Computed values

Formula, System, Theory, Remark, Result
a-Si3N4 with 4.3 NH2/nm² and 4.3 NH/nm², "butyltrihydroxysilane adsorbed, simulation cell cross-section 1.16 nm²", transition-state theory on rev-vdW-DF2//r2SCAN+rVV10, not checked against measurements; one patch of a glass that a learned potential made; the slab has a lower form, activation energy for molecular desorption from the Arrhenius equation at 250 °C 1.22 eV; log10 of the rate constant for non-dissociative desorption in s⁻¹ at 150 °C 5.7; log10 of the rate constant for non-dissociative desorption in s⁻¹ at 250 °C 8.4; log10 of the rate constant for non-dissociative desorption in s⁻¹ at 350 °C 10.3; log10 of the rate constant for non-dissociative desorption in s⁻¹ at 450 °C 11.7
bare Ru(0001) slab, "MoCl5 adsorbed on a full inhibitor layer of acetic acid (bound by AcOH → C2H3O2* + ½ H2; 7.6 per nm²), less one molecule per cell,, simulation cell cross-section 1.57 nm²", transition-state theory on rev-vdW-DF2//r2SCAN+rVV10, "not checked against measurements; the adsorbed precursor is ionized, so this holds only at about one per cell; with estimated vibrations", activation energy for molecular desorption from the Arrhenius equation at 400 °C 1.34 eV; log10 of the rate constant for non-dissociative desorption in s⁻¹ at 250 °C 3.9; log10 of the rate constant for non-dissociative desorption in s⁻¹ at 400 °C 6.8; log10 of the rate constant for non-dissociative desorption in s⁻¹ at 550 °C 8.6
bare W(110) slab, "Mo(CO)6 adsorbed on a full inhibitor layer of ethanethiol (bound by EtSH → C2H5S* + ½ H2; 6.1 per nm²), less one molecule per cell,, simulation cell cross-section 1.48 nm²", transition-state theory on r2SCAN+rVV10, not checked against measurements; with estimated vibrations, "activation energy for molecular desorption from the Arrhenius equation at 250 °C 0.37 eV; log10 A (s⁻¹), molecular desorption, 250 °C 16.4; log10 of the rate constant for non-dissociative desorption in s⁻¹ at 150 °C 12.0; log10 of the rate constant for non-dissociative desorption in s⁻¹ at 250 °C 12.8"
a-SiO2 with an OH site density of 4.1 sites/nm², "HfCl4 adsorbed on a full inhibitor layer of (3-aminopropyl)triethoxysilane (bound by APTES + H* → SiC7H18NO2* + C2H6O; 1.4 per nm²), simulation cell cross-section 1.45 nm²", transition-state theory on rev-vdW-DF2//r2SCAN+rVV10, not checked against measurements; one patch of a glass that a learned potential made; the slab has a lower form; with estimated vibrations, activation energy for molecular desorption from the Arrhenius equation at 250 °C 0.64 eV; log10 of the rate constant for non-dissociative desorption in s⁻¹ at 150 °C 10.3; log10 of the rate constant for non-dissociative desorption in s⁻¹ at 250 °C 11.8; log10 of the rate constant for non-dissociative desorption in s⁻¹ at 350 °C 12.8
a-HfO2 with an OH site density of 6.7 sites/nm², "HfI4 adsorbed on a full inhibitor layer of (dimethylamino)trimethylsilane (bound by SiMe3(NMe2) + H* → SiC3H9* + C2H7N; 2.5 per nm²), simulation cell cross-section 1.19 nm²", transition-state theory on HSE06-D3(BJ)//r2SCAN+rVV10, not checked against measurements; one patch of a glass that a learned potential made; with estimated vibrations, activation energy for molecular desorption from the Arrhenius equation at 250 °C 1.58 eV; log10 of the rate constant for non-dissociative desorption in s⁻¹ at 150 °C 0.1; log10 of the rate constant for non-dissociative desorption in s⁻¹ at 250 °C 3.7; log10 of the rate constant for non-dissociative desorption in s⁻¹ at 350 °C 6.1
a-Ta2O5 with an OH site density of 4.7 sites/nm², "MoO2Cl2 adsorbed on a full inhibitor layer of butylphosphonic acid (bound by BuPO3H2 + OH* → PC4H10O3* + H2O; 4.7 per nm²), less one molecule per cell,, simulation cell cross-section 1.27 nm²", transition-state theory on optB88-vdW//r2SCAN+rVV10, not checked against measurements; one patch of a glass that a learned potential made; the reference layer relaxed to a lower form; the slab has a lower form; with estimated vibrations, activation energy for molecular desorption from the Arrhenius equation at 400 °C 1.23 eV; log10 of the rate constant for non-dissociative desorption in s⁻¹ at 250 °C 6.0; log10 of the rate constant for non-dissociative desorption in s⁻¹ at 400 °C 8.7; log10 of the rate constant for non-dissociative desorption in s⁻¹ at 550 °C 10.3
"hydroxylated ZrO2(-111) in the monoclinic phase, with 4.5 bridging OH/nm²", "bis(ethylbenzene)molybdenum adsorbed, simulation cell cross-section 1.33 nm²", transition-state theory on ωB97M-V//r2SCAN+rVV10, not checked against measurements, activation energy for molecular desorption from the Arrhenius equation at 250 °C 1.21 eV; log10 of the rate constant for non-dissociative desorption in s⁻¹ at 150 °C 4.1; log10 of the rate constant for non-dissociative desorption in s⁻¹ at 250 °C 6.9; log10 of the rate constant for non-dissociative desorption in s⁻¹ at 350 °C 8.8; log10 of the rate constant for non-dissociative desorption in s⁻¹ at 450 °C 10.1
a-Al2O3 with an OH site density of 7.2 sites/nm², "phenylphosphonic acid adsorbed, simulation cell cross-section 1.11 nm²", transition-state theory on ωB97M-V//r2SCAN+rVV10, not checked against measurements; includes a surface proton's move; one patch of a glass that a learned potential made; the slab has a lower form, activation energy for molecular desorption from the Arrhenius equation at 250 °C 2.42 eV; log10 of the rate constant for non-dissociative desorption in s⁻¹ at 150 °C -8.4; log10 of the rate constant for non-dissociative desorption in s⁻¹ at 250 °C -2.8; log10 of the rate constant for non-dissociative desorption in s⁻¹ at 350 °C 0.9; log10 of the rate constant for non-dissociative desorption in s⁻¹ at 450 °C 3.6
bare Mo(110), "MoCl5 adsorbed on a full inhibitor layer of pyridine (bound by pyridine → C5H4N* + ½ H2; 4.6 per nm²), less one molecule per cell,, 1.54 nm² cell", transition-state theory on optB88-vdW//r2SCAN+rVV10, "not checked against measurements; the adsorbed precursor is ionized, so this holds only at about one per cell; with estimated vibrations", activation energy for molecular desorption from the Arrhenius equation at 400 °C 2.15 eV; log10 of the rate constant for non-dissociative desorption in s⁻¹ at 250 °C -3.9; log10 of the rate constant for non-dissociative desorption in s⁻¹ at 400 °C 0.7; log10 of the rate constant for non-dissociative desorption in s⁻¹ at 550 °C 3.6
amorphous TiO2 with 4.1 OH per nm², "bis(tert-butylimido)bis(dimethylamido)molybdenum adsorbed, 1.46 nm² cell", transition-state theory on optB88-vdW//r2SCAN+rVV10, not checked against measurements; one patch of a glass that a learned potential made, activation energy for molecular desorption from the Arrhenius equation at 250 °C 1.64 eV; log10 of the rate constant for non-dissociative desorption in s⁻¹ at 150 °C 4.9; log10 of the rate constant for non-dissociative desorption in s⁻¹ at 250 °C 8.7; log10 of the rate constant for non-dissociative desorption in s⁻¹ at 350 °C 11.2; log10 of the rate constant for non-dissociative desorption in s⁻¹ at 450 °C 13.0
"NH2/OH/NH-terminated amorphous Si2N2O (1.7, 3.4 and 3.4 groups/nm², respectively)", "HfCl4 adsorbed on a full inhibitor layer of (dimethylamino)trimethylsilane (bound by SiMe3(NMe2) + H* → SiC3H9* + C2H7N; 2.5 per nm²), less one molecule per cell,, simulation cell cross-section 1.18 nm²", transition-state theory on HSE06-D3(BJ)//r2SCAN+rVV10, not checked against measurements; one patch of a glass that a learned potential made; the slab has a lower form; with estimated vibrations, activation energy for molecular desorption from the Arrhenius equation at 250 °C 1.20 eV; log10 of the rate constant for non-dissociative desorption in s⁻¹ at 150 °C 4.1; log10 of the rate constant for non-dissociative desorption in s⁻¹ at 250 °C 6.9; log10 of the rate constant for non-dissociative desorption in s⁻¹ at 350 °C 8.7
bare Co(0001) slab, "bis(ethylcyclopentadienyl)ruthenium adsorbed on a full inhibitor layer of aniline (bound by aniline → C6H6N* + ½ H2; 2.0 per nm²), less one molecule per cell,, simulation cell cross-section 1.47 nm²", transition-state theory on r2SCAN+rVV10, not checked against measurements; with estimated vibrations, "activation energy for molecular desorption from the Arrhenius equation at 250 °C 1.13 eV; log10 A (s⁻¹), molecular desorption, 250 °C 18.2; log10 of the rate constant for non-dissociative desorption in s⁻¹ at 150 °C 4.8; log10 of the rate constant for non-dissociative desorption in s⁻¹ at 250 °C 7.4; log10 of the rate constant for non-dissociative desorption in s⁻¹ at 350 °C 9.1"